First-principles data

In substituting for Mg (next to 4 Mg and 12 Zn) in Mg3TiZn8 [P3m1] (1 in 9) was studied in GGA-PBEsol, where its density of states within about 0.4 eV of the Fermi energy equals 0.522 states/eV per atom. A gallium-for-silicon substitution (next to 2 Ge and 8 W) in ordered W5Ge0.5Si2.5 [C2] (1 of 10 replaced) was studied in r2SCAN meta-GGA, where its density of states within about 0.4 eV of the Fermi energy equals 0.506 states/eV per atom. PdCa3 [Pnma] was studied in HSE06 hybrid DFT, where its density of states within about 0.4 eV of the Fermi energy equals 0.538 states/eV per atom. Sc3ZnO [P63/m] was studied in HISS, where its density of states within about 0.4 eV of the Fermi energy equals 0.633 states/eV per atom. Al4CuNi2 [Cm] was studied in HSE06 hybrid DFT, where its density of states within about 0.4 eV of the Fermi energy equals 0.291 states/eV per atom. ordered NbAs0.5P0.5 [Imm2] was studied in GGA-PBEsol, where its density of states within about 0.4 eV of the Fermi energy equals 0.262 states/eV per atom. MnO [P4_2/mmc] was studied in HSE06 hybrid DFT, where its density of states within about 0.4 eV of the Fermi energy equals 0.120 states/eV per atom, its spin polarisation near the Fermi level equals 51.75 % and its maximum spin magnetic moment on a single atom equals 4.292 μB. When MnO (Fm-3m) is measured, the ordered moment is 4.8 μB (for Mn). Within TM, a neutral N interstitial in Mg15Si [P-6m2] (48-atom cell) is found to have a density of states within about 0.4 eV of the Fermi energy of 0.395 states/eV per atom. Within HSE06 hybrid DFT, neutral scandium on the titanium site (site 1 of 2) in Ti3Sc [Pmmn] (32 atoms per supercell) is found to have a density of states within about 0.4 eV of the Fermi energy of 0.725 states/eV per atom. Cr4BC [Fdd2] was studied in GGA-PBEsol, where its density of states within about 0.4 eV of the Fermi energy equals 0.780 states/eV per atom and its energy relative to the composition-weighted average of Cr2B and Cr2C in their Fddd forms equals -17.87 meV atom⁻¹. Within HSE06 hybrid DFT, a neutral Ti vacancy (site 2 of 6) in Ti6PtNiSi8 [Pm] (32-atom cell) is found to have a density of states within about 0.4 eV of the Fermi energy of 0.407 states/eV per atom. Within HISS, Ga4ZnLiCo6 [I4/mmm] is found to have a density of states within about 0.4 eV of the Fermi energy of 0.248 states/eV per atom. ordered Zr0.5Ti0.5Pt5 [C2/m] was studied in r2SCAN meta-GGA, where its density of states within about 0.4 eV of the Fermi energy equals 0.747 states/eV per atom and its energy relative to the composition-weighted average of TiPt5 and ZrPt5 in their Cmmm forms equals 7.061 meV atom⁻¹. Within r²SCAN+SOC, Zn3Ag2Rh [P4/mmm] is found to have a density of states within about 0.4 eV of the Fermi energy of 0.247 states/eV per atom. Neutral manganese on the platinum site (4-fold site) in Al4Pt3MnY2 [P-4m2] (30 atoms per supercell) was studied in GGA-PBEsol (remark: doubtful: it relaxed to a cell whose proportions differ from the given one's by over 8%), where its density of states within about 0.4 eV of the Fermi energy equals 0.676 states/eV per atom, its spin polarisation near the Fermi level equals -14.85 %, its net spin magnetic moment per cell equals 9.593 μB and its maximum spin magnetic moment on a single atom equals 2.657 μB. Within HSE03, a cobalt-for-gallium substitution in MAX-phase GaTi2N (1 of 8 replaced) is found to have a density of states within about 0.4 eV of the Fermi energy of 0.332 states/eV per atom. Within r2SCAN meta-GGA, AlIn2Sc3 [P4/mmm] is found to have a density of states within about 0.4 eV of the Fermi energy of 0.759 states/eV per atom. A hafnium-for-zirconium substitution in Ru7Zr4Si6 [Im-3m] (1 of 8 replaced) was studied in GGA-PBEsol, where its density of states within about 0.4 eV of the Fermi energy equals 0.660 states/eV per atom. Al9Mn2Ba [P6/mmm] was studied in optB86b-vdW, where its density of states within about 0.4 eV of the Fermi energy equals 0.500 states/eV per atom, its spin polarisation near the Fermi level equals -22.95 % and its maximum spin magnetic moment on a single atom equals 1.353 μB. A palladium-for-silver substitution in GaAgSc [P-6m2] (25% Pd doping) was studied in DFT-LDA, where its density of states within about 0.4 eV of the Fermi energy equals 0.645 states/eV per atom. Within GGA-PBEsol, a neutral Fe vacancy in DyFe4Cu3O12 [Im-3] (40-atom cell) is found to have a density of states within about 0.4 eV of the Fermi energy of 0.720 states/eV per atom, a spin polarisation near the Fermi level of -57.62 %, a net spin magnetic moment per cell of 21.37 μB and a maximum spin magnetic moment on a single atom of 4.921 μB. A neutral Mg-on-Cu antisite in MgYNiCu [F-43m] (32-atom cell) was studied in DFT-LDA, where its density of states within about 0.4 eV of the Fermi energy equals 0.682 states/eV per atom. ordered Co2WSi1.5Ge0.5 [Amm2] was studied in DFT-LDA, where its density of states within about 0.4 eV of the Fermi energy equals 0.741 states/eV per atom and its energy relative to the composition-weighted average of Co2WSi2 and Co2WGe2 in their I4/mmm forms equals 2.498 meV atom⁻¹. Within r²SCAN+SOC, Ag5Pt7 [C2/m] is found to have a density of states within about 0.4 eV of the Fermi energy of 0.598 states/eV per atom. Within GGA-PBEsol, RuMnNbTi [P4mm] is found to have a density of states within about 0.4 eV of the Fermi energy of 0.410 states/eV per atom. Within GGA-PBEsol, a titanium-for-rhodium substitution in B2 AlRh [Pm-3m] (1 of 16 replaced) is found to have a density of states within about 0.4 eV of the Fermi energy of 0.372 states/eV per atom, a spin polarisation near the Fermi level of 18.36 %, a net spin magnetic moment per cell of 2.304 μB and a maximum spin magnetic moment on a single atom of 1.144 μB. A neutral vacant niobium site (site 1 of 2) in TiNb2Ta4C7 [Cm] (42 atoms per supercell) was studied in r2SCAN meta-GGA, where its density of states within about 0.4 eV of the Fermi energy equals 0.273 states/eV per atom. A silver-for-magnesium substitution in GaMgBa [P4/nmm] (1 of 8 replaced) was studied in vdW-DF, where its density of states within about 0.4 eV of the Fermi energy equals 0.735 states/eV per atom. Within SOGGA, a hafnium-for-scandium substitution in Pt2RhSc [P4/mmm] (1 of 8 replaced) is found to have a density of states within about 0.4 eV of the Fermi energy of 0.739 states/eV per atom. Hf substituting for Zr in Heusler ZrNi2In [Fm-3m] (1 in 8) was studied in GGA-PBEsol, where its density of states within about 0.4 eV of the Fermi energy equals 0.724 states/eV per atom. ordered Cu2Sn0.5Ge0.5Te3 [Cm] was studied in HSE06 hybrid DFT, where its density of states within about 0.4 eV of the Fermi energy equals 0.075 states/eV per atom. Al3Co4Fe [P4/mmm] was studied in r2SCAN meta-GGA, where its density of states within about 0.4 eV of the Fermi energy equals 0.295 states/eV per atom, its spin polarisation near the Fermi level equals 23.33 % and its maximum spin magnetic moment on a single atom equals 3.047 μB.